Relaxed structures from a DFT study of Co on Al's site in In3AlAs4 (P-43m)

They can include metastable forms and reference structures, such as a clean host or a free molecule. Learned potentials proposed many of the starting structures, and made any amorphous part.

A periodic cell (Al11As48CoIn36, atomic moments summing to 1.9 μB), relaxed in r2SCAN+rVV10:
96
Lattice="5.9727 11.9455 5.9727 5.9727 5.9727 -11.9455 -5.9727 11.9455 -5.9727" pbc="T T T"
As 1.37 19.284 -16.542
In 2.963 17.953 -14.951
In 2.981 11.955 -14.933
As 4.548 13.364 -13.366
As 1.43 16.488 -13.384
As 4.546 19.335 -13.369
As 4.543 25.322 -13.371
In 2.983 14.93 -11.951
Al -0.009 11.946 -11.935
Al 5.974 11.929 -11.938
Al 0.004 17.907 -11.945
Al 5.973 17.91 -11.939
In 2.99 20.903 -11.949
Al 5.971 23.893 -11.942
Co 5.974 29.849 -11.938
As 4.542 10.504 -10.513
As 1.426 13.373 -10.514
As 7.396 13.374 -10.519
As -1.433 16.486 -10.509
As 4.538 16.486 -10.513
As 1.424 19.348 -10.521
As 7.397 19.346 -10.517
As 4.537 22.467 -10.514
As 7.397 25.324 -10.516
In 3.018 5.979 -8.991
In 6.007 8.941 -8.981
In 0.002 8.96 -8.961
In 2.989 11.939 -8.959
In 8.96 11.955 -8.953
In 5.977 14.932 -8.954
In 2.986 17.924 -8.958
In 5.972 20.908 -8.959
In 2.981 23.897 -8.959
In 5.95 26.899 -8.978
In -3.024 11.949 -8.922
In -0.008 14.925 -8.948
In 8.978 17.959 -8.934
As 4.56 7.397 -7.406
As 1.43 10.514 -7.4
As 7.402 10.516 -7.406
As -1.439 13.369 -7.381
As 4.549 13.367 -7.401
As 1.428 16.49 -7.402
As 7.408 16.494 -7.407
As 4.547 19.347 -7.397
As 1.424 22.461 -7.404
As 7.397 22.467 -7.397
As 4.538 25.322 -7.397
As 10.573 19.279 -7.337
In 2.98 2.986 -5.964
Al 0.006 5.973 -5.976
In 2.993 8.954 -5.977
Al -0.006 11.934 -5.962
Al 5.976 11.937 -5.972
In 2.985 14.924 -5.973
In 8.977 14.953 -5.959
Al -0.004 17.909 -5.965
Al 5.975 17.91 -5.972
In 2.984 20.903 -5.971
In 8.984 20.892 -6.009
In -3.013 14.912 -5.933
As 7.399 13.381 -4.55
As 10.566 16.524 -4.6
As 7.408 19.352 -4.56
As 1.428 7.4 -4.542
As -1.444 10.514 -4.538
As 4.539 10.518 -4.54
As 1.421 13.376 -4.545
As -1.438 16.488 -4.538
As 4.538 16.488 -4.543
As 1.419 19.352 -4.543
As 4.52 22.468 -4.524
In 2.98 5.967 -2.978
In -0.011 8.958 -2.984
In 5.967 8.951 -2.984
In 2.982 11.952 -2.982
In -0.008 14.931 -2.978
In 5.97 14.931 -2.984
In 2.981 17.924 -2.986
In 0.012 20.925 -2.964
As 1.427 4.53 -1.424
As 4.541 7.394 -1.419
As 1.428 10.514 -1.43
As 4.545 13.375 -1.422
As 1.427 16.495 -1.43
As 7.418 16.494 -1.446
As 4.545 19.348 -1.429
As 1.367 22.495 -1.371
In 2.988 8.96 0.008
Al 5.968 11.937 0.007
In 2.982 14.935 0.004
In 2.964 20.924 -0.02
As 4.535 10.521 1.441
As 7.38 13.377 1.442
As 4.545 16.492 1.43
In 5.933 14.918 3.018

A periodic cell (Al11As48CoIn36, charge -1, atomic moments summing to 2.6 μB), relaxed in r2SCAN+rVV10:
96
Lattice="5.9727 11.9455 5.9727 5.9727 5.9727 -11.9455 -5.9727 11.9455 -5.9727" pbc="T T T"
As 1.429 16.493 -13.391
In 2.982 14.934 -11.958
Al 0.001 17.908 -11.952
In 2.989 20.905 -11.953
Co 5.976 29.843 -11.94
As 4.541 10.508 -10.515
As 1.426 13.377 -10.523
As -1.434 16.492 -10.516
As 4.541 16.487 -10.516
As 1.424 19.35 -10.525
As 4.539 22.466 -10.514
In 6.003 8.933 -8.982
In 2.99 11.944 -8.966
In -0.01 14.922 -8.956
In 5.982 14.935 -8.952
In 2.988 17.926 -8.961
In 5.977 20.905 -8.959
In 2.986 23.901 -8.955
In 5.938 26.897 -8.981
As 4.551 7.398 -7.407
As 1.429 10.519 -7.406
As 7.399 10.519 -7.409
As -1.434 13.371 -7.395
As 4.55 13.371 -7.399
As 1.429 16.49 -7.41
As 7.416 16.492 -7.405
As 4.553 19.343 -7.398
As 1.43 22.462 -7.404
As 7.408 22.463 -7.402
As 4.551 25.319 -7.393
In 2.989 8.949 -5.984
Al -0.008 11.935 -5.97
Al 5.975 11.936 -5.969
In 2.988 14.929 -5.974
Al 0.002 17.908 -5.969
Al 5.984 17.907 -5.971
In 2.993 20.902 -5.97
In 8.986 20.878 -6.006
Al 5.974 23.881 -5.971
In -3.009 14.906 -5.943
In 8.982 14.95 -5.943
As -4.595 13.334 -4.596
As 7.395 13.376 -4.551
As 10.55 16.53 -4.58
As 1.422 19.349 -4.55
As 7.409 19.347 -4.553
As 1.423 7.404 -4.548
As -1.446 10.52 -4.543
As 4.535 10.516 -4.543
As 1.421 13.377 -4.549
As -1.437 16.492 -4.545
As 4.542 16.489 -4.542
As 4.542 22.466 -4.538
In 2.979 5.971 -2.982
In -0.012 8.961 -2.99
In 5.972 8.956 -2.985
In -3.014 11.987 -3.013
In 2.983 11.953 -2.983
In -0.007 14.932 -2.983
In 5.975 14.929 -2.98
In 2.989 17.928 -2.986
In 8.98 17.894 -3.008
In 0.03 20.924 -2.962
In 5.978 20.895 -2.992
In 2.963 23.867 -2.964
As 1.429 4.536 -1.431
As -1.423 7.395 -1.424
As 4.547 7.398 -1.423
As 1.429 10.515 -1.431
As -1.426 13.365 -1.426
As 4.548 13.37 -1.42
As 1.431 16.493 -1.434
As 7.407 16.493 -1.429
As 4.552 19.346 -1.421
As -1.421 19.356 -1.421
As 1.391 22.504 -1.394
Al 0.003 5.957 0.004
In 2.993 8.962 0.009
Al 0.002 11.94 0.004
Al 5.973 11.934 0.012
In 2.986 14.932 0.004
In 8.953 14.922 0.005
Al 0.001 17.917 0.002
Al 5.973 17.908 0.003
In 2.964 20.924 -0.034
As 1.425 7.402 1.425
As 4.54 10.519 1.444
As 1.427 13.37 1.427
As 7.393 13.373 1.436
As 4.543 16.49 1.435
As 1.422 19.36 1.421
In 2.994 5.985 2.995
In 3.014 11.987 3.015
In 5.94 14.905 3.013
In 2.978 17.93 2.979
As 4.599 13.325 4.599

A periodic cell (Al11As48CoIn36, charge +1, atomic moments summing to 1.2 μB), relaxed in r2SCAN+rVV10 with forces of up to 0.10 eV/Å left:
96
Lattice="5.9727 11.9455 5.9727 5.9727 5.9727 -11.9455 -5.9727 11.9455 -5.9727" pbc="T T T"
Co -0.002 17.914 -17.913
As 1.367 19.256 -16.547
In 2.976 11.969 -14.935
In -0.017 14.969 -14.943
As 4.546 13.379 -13.369
As 1.435 16.499 -13.375
As 4.547 19.355 -13.369
As 4.554 25.347 -13.359
Al 5.971 11.946 -11.942
Al -0.005 11.96 -11.941
In 2.988 14.94 -11.947
Al 0.003 17.919 -11.944
Al 5.97 17.916 -11.944
In 2.989 20.905 -11.941
Al 5.972 23.897 -11.94
As 4.541 10.508 -10.523
As 1.43 13.384 -10.512
As 7.397 13.388 -10.518
As -1.432 16.501 -10.508
As 4.534 16.5 -10.511
As 1.422 19.354 -10.517
As 7.39 19.358 -10.522
As 4.542 22.468 -10.514
As 7.391 25.345 -10.522
In 2.998 5.985 -8.976
In 5.977 8.937 -8.983
In -0.005 8.981 -8.952
In 2.99 11.951 -8.959
In 8.96 11.975 -8.955
In 5.968 14.942 -8.962
In 0.007 14.954 -8.952
In 2.984 17.936 -8.957
In 5.97 20.91 -8.957
In 2.983 23.895 -8.964
In -3.007 11.957 -8.936
In 8.961 17.963 -8.947
As 4.544 7.403 -7.398
As 1.433 10.529 -7.401
As 7.416 10.51 -7.419
As -1.423 13.378 -7.398
As 4.549 13.381 -7.402
As 1.435 16.509 -7.391
As 7.4 16.509 -7.408
As 4.543 19.353 -7.394
As 1.423 22.471 -7.404
As 7.399 22.473 -7.401
As 4.528 25.33 -7.401
As 10.584 19.269 -7.325
In 2.983 3.005 -5.965
Al 0.002 5.982 -5.969
In -2.997 8.993 -5.982
In 2.99 8.977 -5.968
Al -0.001 11.947 -5.964
Al 5.979 11.944 -5.986
In -3.009 14.909 -5.964
In 2.984 14.936 -5.97
In 8.971 14.974 -5.968
Al -0.014 17.92 -5.959
Al 5.968 17.924 -5.967
In 2.98 20.911 -5.978
In 8.967 20.892 -5.999
As 7.406 13.387 -4.552
As 10.586 16.563 -4.599
As 1.433 7.41 -4.541
As -1.427 10.522 -4.531
As 4.549 10.533 -4.537
As 1.427 13.381 -4.546
As -1.447 16.483 -4.526
As 4.535 16.498 -4.544
As 1.42 19.362 -4.532
As 7.397 19.361 -4.545
As 4.522 22.474 -4.537
In 2.982 5.978 -2.978
In 0.003 8.966 -2.978
In 5.971 8.963 -2.985
In -2.995 11.97 -2.994
In 2.986 11.961 -2.985
In 0.003 14.933 -2.98
In 5.961 14.936 -2.989
In 2.978 17.922 -2.982
In 0.006 20.95 -2.963
As 1.421 4.535 -1.422
As 4.54 7.409 -1.418
As 1.436 10.528 -1.429
As 4.547 13.379 -1.424
As 1.426 16.496 -1.424
As 7.403 16.495 -1.444
As 4.539 19.353 -1.432
As 1.371 22.537 -1.346
In 2.985 8.971 0.005
Al 5.973 11.95 0.003
In 2.983 14.936 0.002
As 4.535 10.54 1.442
As 7.391 13.383 1.439
As 4.537 16.497 1.435
In 5.941 14.918 3.008

A periodic cell (Al5As24CoIn18, charge +2), relaxed in HSE06:
48
Lattice="-5.9727 -5.9727 5.9727 -5.9727 5.9727 5.9727 -5.9727 0 -11.9455" pbc="T T T"
In -8.944 0.04 -8.957
As -7.415 1.459 -7.387
In -8.963 -2.996 -6.007
Al -5.992 0.004 -5.944
In -8.988 3.019 -5.933
As -10.636 -4.671 -4.667
As -7.431 -1.451 -4.536
As -10.509 1.426 -4.541
As -4.527 1.431 -4.524
In -11.978 -2.999 -3.005
In -8.942 0.003 -2.968
In -2.99 -0.04 -2.978
In -11.893 3.017 -3.011
In -5.971 2.982 -2.983
As -10.504 -1.461 -1.461
As -13.375 1.454 -1.463
As -4.565 -1.417 -1.415
As -7.395 1.436 -1.419
As -10.528 4.569 -1.418
As -16.609 -1.29 -1.306
In -8.958 -2.998 -0.004
Al -11.931 0.002 -0.04
Al -5.989 0.004 0.039
Co -0.01 0.003 0.009
In -8.962 2.983 -0.004
As -1.328 -1.305 1.316
As -13.354 -1.42 1.412
As -10.521 1.434 1.417
As -7.395 4.567 1.415
As -7.413 -1.462 1.457
As -4.547 1.457 1.464
In -5.941 -2.999 2.998
In -14.928 -0.043 2.973
In -8.974 0.001 2.966
In -11.946 2.982 2.979
In -6.027 3.02 3.007
As -10.485 -1.453 4.533
As -4.533 -1.431 4.534
As -13.391 1.428 4.517
As -7.409 1.426 4.538
As -7.282 -4.669 4.662
Al -11.928 -0.001 5.94
In -8.936 3.014 5.927
In -8.951 -3 6.004
Al -5.973 0.008 5.972
As -7.415 -1.426 7.411
As -10.508 1.453 7.389
In -8.976 0.039 8.955

A periodic cell (Al5As24CoIn18, charge +2), relaxed in HSE06:
48
Lattice="-5.9727 -5.9727 5.9727 -5.9727 5.9727 5.9727 -5.9727 0 -11.9455" pbc="T T T"
As -7.411 1.439 -7.405
In -8.956 -2.995 -5.984
Al -5.986 0.009 -5.958
In -8.97 3 -5.96
As -10.535 -4.599 -4.576
As -7.416 -1.434 -4.54
As -10.51 1.435 -4.541
As -4.541 1.443 -4.542
In -11.953 -3 -3.003
In -8.946 0.006 -2.975
In -3.009 -0.015 -2.996
In -11.912 3.01 -2.996
In -5.975 2.986 -2.984
As -10.507 -1.442 -1.453
As -16.513 -1.378 -1.396
As -4.558 -1.416 -1.419
As -13.373 1.443 -1.449
As -7.392 1.438 -1.421
As -10.519 4.57 -1.419
In -8.958 -2.989 -0.005
Al -11.936 0.002 -0.025
Al -5.986 0.004 0.025
Co -0.009 0.001 0.005
In -8.96 2.982 -0.005
As -13.362 -1.419 1.415
As -1.421 -1.388 1.407
As -10.522 1.437 1.419
As -4.548 1.446 1.449
As -7.4 4.568 1.419
As -7.411 -1.444 1.45
In -5.966 -2.999 2.998
In -14.91 -0.019 2.989
In -8.971 0.004 2.972
In -2.994 0.01 2.991
In -11.941 2.986 2.979
In -6.004 3.009 2.993
As -10.503 -1.434 4.537
As -4.548 -1.437 4.548
As -13.377 1.44 4.534
As -7.41 1.436 4.54
As -7.388 -4.598 4.573
In -8.962 -2.996 5.979
Al -11.933 0.006 5.955
Al -5.974 0.014 5.973
In -8.95 3 5.954
As -7.401 -1.435 7.398
As -10.511 1.436 7.406
In -8.955 0.008 8.954

A periodic cell (Al5As24CoIn18, charge +1, net moment 1 μB), relaxed in HSE06:
48
Lattice="-5.9727 -5.9727 5.9727 -5.9727 5.9727 5.9727 -5.9727 0 -11.9455" pbc="T T T"
In -8.98 -0.006 -8.935
As -10.533 -1.44 -7.383
As -7.411 1.442 -7.407
In -8.955 -3.001 -5.982
Al -11.946 0.021 -5.968
Al -5.982 0.01 -5.978
In -8.959 3.011 -5.992
Co -11.938 5.957 -5.975
As -10.533 -4.571 -4.56
As -7.414 -1.427 -4.548
As -4.545 1.438 -4.543
As -10.508 1.46 -4.549
In -11.946 -3.005 -3.001
In -5.973 -2.974 -2.991
In -14.903 -0.025 -3.009
In -8.959 0.01 -2.986
In -3.001 0 -2.988
In -11.924 3.02 -2.999
As -13.378 1.447 -1.458
As -16.483 -1.359 -1.41
As -10.516 -1.43 -1.437
As -4.549 -1.423 -1.427
As -7.393 1.435 -1.431
As -10.505 4.564 -1.429
In -8.961 -2.981 0.001
Al -11.944 0.022 -0.011
Al -5.968 0.012 0.017
In -8.949 2.99 0.001
As -13.366 -1.421 1.421
As -7.401 -1.436 1.444
As -1.434 -1.355 1.427
As -10.51 1.439 1.433
As -7.395 4.566 1.44
As -4.542 1.444 1.453
In -11.938 -2.97 2.99
In -5.967 -3.009 3.006
In -14.908 -0.004 2.984
In -8.955 0.009 2.99
In -5.96 3.018 2.998
As -13.375 1.445 4.542
As -7.397 1.463 4.546
As -7.398 -4.575 4.587
As -10.508 -1.417 4.555
In -8.964 -2.997 5.975
Al -11.935 0.022 5.979
In -8.945 3.015 5.973
As -7.385 -1.44 7.385
As -10.496 1.446 7.421

A periodic cell (Al5As24CoIn18, net moment 4 μB), relaxed in HSE06:
48
Lattice="-5.9727 -5.9727 5.9727 -5.9727 5.9727 5.9727 -5.9727 0 -11.9455" pbc="T T T"
As -7.423 1.435 -7.406
In -8.973 -3.026 -5.967
Al -5.989 -0.001 -5.986
In -8.965 3.025 -5.996
As -7.422 -1.438 -4.554
As -4.564 1.437 -4.558
As -10.515 1.459 -4.553
As -10.533 -4.596 -4.533
In -11.931 -3.015 -2.993
In -5.977 -2.98 -2.994
In -8.972 0.003 -3
In -3.006 0.022 -3.006
In -11.935 3.023 -2.995
As -13.379 1.435 -1.453
As -16.49 -1.377 -1.426
As -10.524 -1.428 -1.436
As -4.55 -1.424 -1.443
As -7.407 1.427 -1.442
As -10.501 4.555 -1.43
In -8.966 -2.98 -0.004
Al -11.943 0.013 0.002
Al -5.977 0.003 0.001
In -8.952 2.985 -0.001
As -13.374 -1.421 1.434
As -7.402 -1.44 1.438
As -1.439 -1.372 1.438
As -10.504 1.433 1.439
As -4.551 1.433 1.441
As -7.406 4.558 1.432
In -11.942 -2.974 2.987
In -5.991 -3.022 2.998
In -14.909 0.025 2.998
In -8.947 0.004 2.999
In -3.018 -0.016 3.009
In -5.955 3.026 2.987
As -7.394 1.463 4.544
As -7.413 -4.597 4.554
As -4.568 -1.459 4.565
As -10.505 -1.428 4.553
As -13.361 1.444 4.556
In -8.955 -3.019 5.958
Al -11.934 0.01 5.98
Al -5.978 0.014 5.976
In -8.948 3.025 5.97
As -7.384 -1.459 7.381
As -10.493 1.44 7.415
In -8.931 -0.039 8.933
Co -11.944 0 11.942

A periodic cell (Al5As24CoIn18, charge -1, net moment 3 μB), relaxed in HSE06 with forces of up to 0.12 eV/Å left:
48
Lattice="-5.9727 -5.9727 5.9727 -5.9727 5.9727 5.9727 -5.9727 0 -11.9455" pbc="T T T"
As -7.403 1.431 -7.419
In -8.978 -2.999 -5.951
Al -5.974 0.007 -5.982
In -8.972 2.992 -6.011
As -10.535 -4.558 -4.559
As -7.403 -1.426 -4.545
As -10.516 1.442 -4.542
As -4.542 1.436 -4.543
In -11.922 -2.994 -3.005
In -5.969 -2.973 -2.981
In -8.963 0.007 -2.993
In -2.971 0.026 -2.975
In -11.98 2.997 -2.998
As -10.518 -1.42 -1.43
As -4.531 -1.427 -1.427
As -13.388 1.432 -1.432
As -7.403 1.437 -1.435
As -10.517 4.543 -1.438
In -8.96 -2.978 -0.002
Al -11.958 0.008 0.001
Al -5.964 0.009 -0.001
In -8.96 2.995 -0.002
As -13.389 -1.43 1.427
As -7.402 -1.422 1.429
As -10.516 1.437 1.432
As -4.53 1.432 1.43
As -7.403 4.541 1.436
In -11.949 -2.974 2.979
In -5.996 -2.994 3.002
In -14.949 0.026 2.971
In -8.956 0.007 2.99
In -2.974 -0.036 2.971
In -5.938 2.997 2.995
As -10.518 -1.424 4.544
As -4.544 -1.429 4.544
As -13.378 1.436 4.54
As -7.403 1.442 4.539
As -7.385 -4.559 4.556
As -4.566 4.562 4.565
In -8.942 -2.999 5.945
Co -5.976 -5.967 5.974
Al -11.948 0.008 5.981
Al -5.975 0.003 5.973
In -8.949 2.991 6.005
As -7.405 -1.431 7.401
As -10.517 1.43 7.416
As -7.384 4.558 7.38
In -8.974 -0.035 8.973

A periodic cell (Al5As24CoIn18, charge +4, net moment 2 μB), relaxed in HSE06 with forces of up to 0.12 eV/Å left:
48
Lattice="-5.9727 -5.9727 5.9727 -5.9727 5.9727 5.9727 -5.9727 0 -11.9455" pbc="T T T"
As -7.371 -1.36 -10.53
As -10.526 -1.436 -7.39
As -7.405 1.448 -7.421
In -8.949 -3.001 -5.995
Al -5.991 0.011 -5.972
In -8.96 2.996 -5.956
Co -11.952 5.957 -5.961
As -10.539 -4.607 -4.598
As -10.512 1.441 -4.55
As -4.55 1.434 -4.551
As -7.413 -1.42 -4.547
In -11.952 -3.007 -3.01
In -8.973 -0.003 -2.976
In -3.02 -0.007 -2.981
In -11.911 2.987 -2.991
In -5.967 2.963 -2.964
As -10.513 -1.451 -1.444
As -16.516 -1.353 -1.378
As -4.576 -1.402 -1.408
As -13.374 1.425 -1.44
As -7.403 1.428 -1.417
As -10.519 4.586 -1.434
In -8.952 -3.016 -0.013
Al -11.924 -0.012 -0.012
Al -6.002 0.004 0.04
In -8.977 2.98 -0.004
As -13.342 -1.43 1.425
As -7.421 -1.449 1.443
As -10.514 1.429 1.425
As -7.389 4.596 1.418
As -4.551 1.445 1.462
In -5.966 -2.998 2.991
In -14.9 -0.021 2.973
In -8.953 0 2.975
In -3.002 0.006 3.002
In -11.943 2.979 2.966
In -6.002 3.016 2.994
As -10.503 -1.419 4.548
As -13.373 1.444 4.52
As -7.4 1.452 4.541
As -7.357 -4.595 4.603
Al -11.935 0.029 5.943
In -8.948 2.993 5.949
In -8.992 -3.017 5.983
Al -5.968 0.027 5.961
As -7.393 -1.425 7.378
As -10.519 1.451 7.406
In -8.965 0.005 8.94

A periodic cell (Al5As24CoIn18, charge -2, net moment 2 μB), relaxed in HSE06 with forces of up to 0.13 eV/Å left:
48
Lattice="-5.9727 -5.9727 5.9727 -5.9727 5.9727 5.9727 -5.9727 0 -11.9455" pbc="T T T"
As -7.394 1.425 -7.426
Al -5.971 0.008 -5.986
In -8.963 3 -6.039
In -9.01 -3.025 -5.919
As -10.598 -4.614 -4.618
As -7.411 -1.42 -4.551
As -4.541 1.442 -4.54
As -10.522 1.468 -4.545
In -11.892 -3.018 -3.032
In -5.973 -2.958 -2.978
In -8.972 0.021 -3.001
In -12.015 3.013 -2.996
In -2.944 0.07 -2.949
As -16.482 -1.4 -1.435
As -10.525 -1.413 -1.434
As -4.523 -1.42 -1.432
As -13.396 1.431 -1.424
As -7.403 1.443 -1.436
As -10.513 4.547 -1.444
In -8.962 -2.962 -0.001
Al -11.965 0.01 0.003
Al -5.959 0.009 -0.003
In -8.961 3.006 -0.001
As -13.398 -1.42 1.433
As -7.397 -1.415 1.436
As -1.428 -1.389 1.422
As -10.519 1.444 1.435
As -4.523 1.427 1.42
As -7.408 4.547 1.444
In -14.978 0.07 2.947
In -11.947 -2.958 2.978
In -6.027 -3.019 3.032
In -2.992 -0.057 2.989
In -8.95 0.022 3
In -5.907 3.007 2.989
As -13.381 1.442 4.54
As -7.398 1.467 4.544
As -7.324 -4.614 4.617
As -10.513 -1.417 4.551
As -4.562 -1.435 4.561
In -8.913 -3.024 5.915
Al -11.952 0.011 5.987
Al -5.975 0.01 5.973
In -8.952 3.006 6.037
Co -5.965 5.85 5.961
As -7.387 -1.438 7.383
As -10.524 1.429 7.423
In -8.953 -0.052 8.951

A periodic cell (Al5As24CoIn18, charge -4), relaxed in HSE06:
48
Lattice="-5.9727 -5.9727 5.9727 -5.9727 5.9727 5.9727 -5.9727 0 -11.9455" pbc="T T T"
As -10.514 -1.442 -7.391
As -7.399 1.41 -7.449
As -10.663 4.682 -7.24
In -8.999 3.021 -6.1
Co -11.928 -5.963 -5.971
Al -11.939 -0.011 -5.963
Al -5.959 0.031 -6.004
In -9.029 -3.033 -5.872
As -10.651 -4.687 -4.677
As -13.202 4.69 -4.7
As -13.363 -1.446 -4.539
As -7.388 -1.396 -4.542
As -10.524 1.477 -4.544
As -4.527 1.455 -4.546
In -11.855 -3.042 -3.048
In -8.974 0.04 -3.002
In -12.083 3.028 -3.022
In -5.967 -2.934 -2.946
In -14.982 -0.131 -2.909
In -2.903 0.1 -2.929
As -10.521 4.537 -1.451
As -10.533 -1.383 -1.419
As -4.487 -1.418 -1.411
As -13.415 1.422 -1.403
As -7.388 1.455 -1.436
In -8.955 -2.917 0.011
Al -11.978 0.027 0.024
Al -5.929 0.025 -0.007
In -8.952 3.021 0.006
As -13.415 -1.42 1.428
As -7.376 -1.382 1.439
As -4.486 1.42 1.416
As -10.521 1.461 1.452
As -7.383 4.532 1.467
In -2.923 -0.139 2.914
In -14.996 0.1 2.942
In -11.94 -2.936 2.968
In -8.938 0.043 3.017
In -5.823 3.019 3.036
In -6.049 -3.041 3.063
As -10.518 -1.395 4.561
As -13.381 1.457 4.568
As -7.382 1.474 4.561
As -7.243 -4.692 4.691
In -8.87 -3.036 5.879
Al -11.947 0.031 6.021
In -8.898 3.026 6.115
As -10.505 1.417 7.458

A periodic cell (Al5As24CoIn18, charge -4), relaxed in HSE06 with forces of up to 0.21 eV/Å left:
48
Lattice="-5.9727 -5.9727 5.9727 -5.9727 5.9727 5.9727 -5.9727 0 -11.9455" pbc="T T T"
In -8.937 -0.085 -8.942
As -10.527 -1.424 -7.354
As -7.384 1.444 -7.424
Al -11.931 0.024 -5.962
Al -5.965 0.028 -6.005
In -8.972 3.024 -6.044
In -8.977 -3.002 -5.913
Co -11.92 5.886 -5.932
As -10.573 -4.566 -4.598
As -13.342 -1.417 -4.569
As -7.386 -1.394 -4.555
As -4.542 1.418 -4.551
As -10.511 1.468 -4.542
As -13.36 4.552 -4.548
In -11.886 -2.98 -3.017
In -5.983 -2.946 -2.955
In -14.931 -0.079 -2.984
In -8.96 0.027 -2.996
In -2.913 0.093 -2.954
In -12.006 2.992 -2.979
As -10.506 -1.405 -1.407
As -4.502 -1.4 -1.435
As -13.401 1.401 -1.407
As -7.389 1.458 -1.431
As -10.523 4.562 -1.445
In -8.946 -2.988 0.017
Al -11.967 0.008 0.026
Al -5.941 0.029 -0.003
In -8.958 3.026 -0.012
As -7.398 -1.392 1.428
As -4.492 1.416 1.429
As -10.518 1.468 1.442
As -7.396 4.542 1.449
As -13.407 -1.414 1.451
In -11.912 -2.956 2.967
In -6.004 -2.978 3.023
In -8.955 0.03 3.011
In -14.976 0.097 2.963
In -5.905 2.99 2.989
As -7.32 -4.563 4.608
As -10.526 -1.4 4.574
As -13.355 1.425 4.568
As -7.385 1.462 4.56
In -8.916 -2.996 5.917
Al -11.944 0.015 6.018
In -8.959 2.996 6.035
As -10.523 1.426 7.442
As -10.543 -1.388 10.532

A periodic cell (Al5As24CoIn18, charge -3, net moment 1 μB), relaxed in HSE06:
48
Lattice="-5.9727 -5.9727 5.9727 -5.9727 5.9727 5.9727 -5.9727 0 -11.9455" pbc="T T T"
As -7.4 1.405 -7.44
Al -5.977 0.008 -6.002
In -8.943 2.995 -6.037
In -8.998 -3.01 -5.909
As -10.594 -4.579 -4.591
As -7.405 -1.411 -4.542
As -4.556 1.429 -4.548
As -10.525 1.479 -4.545
In -11.899 -2.993 -3.006
In -5.985 -2.985 -2.973
In -8.98 0.033 -2.999
In -12.019 3.021 -2.992
In -2.945 0.078 -2.95
As -10.521 -1.406 -1.416
As -4.523 -1.431 -1.441
As -13.405 1.424 -1.425
As -7.395 1.434 -1.427
As -10.508 4.539 -1.443
In -8.966 -2.988 0.008
Al -11.98 0.014 0.003
Al -5.946 0.003 -0.003
In -8.96 2.982 0.001
As -13.401 -1.423 1.439
As -7.406 -1.41 1.428
As -1.391 -1.38 1.391
As -10.533 1.441 1.434
As -4.511 1.405 1.416
As -7.409 4.542 1.445
In -11.948 -2.982 2.978
In -6.031 -3.001 3.017
In -2.98 -0.108 2.975
In -8.947 0.036 3.001
In -14.98 0.083 2.951
In -5.91 2.992 2.968
As -10.528 -1.403 4.545
As -7.399 1.477 4.549
As -4.534 4.534 4.532
As -7.349 -4.577 4.607
As -4.568 -1.438 4.57
As -13.378 1.433 4.561
In -8.939 -2.998 5.915
Co -5.926 5.903 5.92
Al -11.944 0.018 6.007
Al -5.972 0.01 5.972
In -8.951 3.022 6.043
As -7.381 -1.436 7.378
As -10.514 1.428 7.434
In -8.958 -0.079 8.955

A periodic cell (Al5As24CoIn18, charge +3, net moment 1 μB), relaxed in HSE06:
48
Lattice="-5.9727 -5.9727 5.9727 -5.9727 5.9727 5.9727 -5.9727 0 -11.9455" pbc="T T T"
Co -5.978 -0.001 -11.938
As -10.518 -1.426 -7.39
As -7.404 1.448 -7.407
In -8.946 -2.988 -5.982
Al -11.943 0.022 -5.969
Al -5.976 0.012 -5.956
In -8.964 3 -5.962
As -10.542 -4.583 -4.585
As -7.403 -1.422 -4.534
As -10.51 1.448 -4.544
As -4.534 1.446 -4.539
In -11.953 -2.991 -2.999
In -14.923 0.01 -2.989
In -8.955 0.005 -2.982
In -3 -0.002 -2.981
In -11.908 3.006 -2.99
In -5.969 2.979 -2.985
As -16.512 -1.355 -1.388
As -10.504 -1.435 -1.443
As -4.55 -1.409 -1.417
As -7.394 1.44 -1.428
As -13.37 1.452 -1.443
As -10.51 4.582 -1.424
In -8.954 -2.994 -0.002
Al -11.929 0.004 -0.014
Al -5.985 0.006 0.02
In -8.955 2.972 -0.004
As -13.363 -1.411 1.42
As -7.407 -1.437 1.444
As -1.413 -1.365 1.403
As -10.51 1.439 1.429
As -4.541 1.456 1.449
As -7.405 4.581 1.427
In -5.958 -2.991 2.999
In -14.912 -0.005 2.98
In -8.954 0.002 2.984
In -2.991 0.01 2.992
In -11.938 2.977 2.983
In -6.001 3.007 2.991
As -10.506 -1.422 4.537
As -13.376 1.444 4.537
As -7.401 1.449 4.547
As -7.372 -4.582 4.586
In -8.962 -2.989 5.979
Al -11.937 0.008 5.957
In -8.949 2.997 5.96
As -7.398 -1.423 7.397
As -10.512 1.445 7.411

A periodic cell (Al5As24CoIn18, net moment 4 μB), relaxed in HSE06:
48
Lattice="-5.9727 -5.9727 5.9727 -5.9727 5.9727 5.9727 -5.9727 0 -11.9455" pbc="T T T"
In -8.948 -0.01 -8.964
As -7.4 1.437 -7.414
In -8.97 -2.991 -5.975
Al -5.973 0.005 -5.978
In -8.973 2.99 -5.99
As -10.545 -4.551 -4.555
As -13.35 4.557 -4.56
As -7.406 -1.43 -4.545
As -10.514 1.439 -4.541
As -4.538 1.435 -4.543
In -11.931 -2.977 -2.991
In -5.973 -2.983 -2.985
In -8.957 0.002 -2.988
In -2.977 0.005 -2.984
In -11.96 2.99 -2.992
As -10.513 -1.42 -1.426
As -4.535 -1.427 -1.43
As -13.389 1.429 -1.433
As -7.401 1.435 -1.435
As -10.517 4.54 -1.435
In -8.959 -2.982 -0.003
Al -11.953 0.006 0.001
Al -5.968 0.007 0
Co -0.007 0.006 0.003
In -8.959 2.989 -0.003
As -13.385 -1.43 1.428
As -7.407 -1.421 1.425
As -10.518 1.437 1.432
As -4.53 1.431 1.431
As -7.403 4.538 1.435
In -11.946 -2.983 2.983
In -5.989 -2.977 2.987
In -14.944 0.004 2.978
In -8.962 0.003 2.985
In -5.953 2.994 2.99
As -10.515 -1.428 4.542
As -4.543 -1.429 4.54
As -13.382 1.432 4.538
As -7.403 1.44 4.537
As -7.375 -4.552 4.552
As -4.576 4.568 4.566
In -8.948 -2.992 5.968
Al -11.948 0.003 5.977
Al -5.975 0.006 5.973
In -8.95 2.987 5.982
As -7.406 -1.429 7.403
As -10.521 1.434 7.414
In -8.972 -0.01 8.961
